First-principles data

* amorphous SiO2 with 4.1 OH per nm², reaction O-H* + SiMe2(NMe2)2 → O-SiMe2(NMe2)* + HNMe2 (SiMe2(NMe2)2 = bis(dimethylamino)dimethylsilane), 1.45 nm² cell, gas at 10 Pa: transition-state theory on optB88-vdW//r²SCAN+rVV10 (remark: not checked against measurements; one patch of a glass that a learned potential made; the slab has a lower form) log10 of the first-order rate constant for desorption of the gaseous product in s⁻¹ at 250 °C 12.4